Computed values

Within rev-vdW-DF2, HF adsorbed on F-precovered (16.3 nm⁻²) Si-terminated NbSi2(10-12) (surface cell area 1.53 nm²) (remark: the surface itself rearranges; the layer has a lower arrangement that the search missed; may include a further rebuilding of the surface) is found to have a F–H bond length in the adsorbate of 0.94 Å.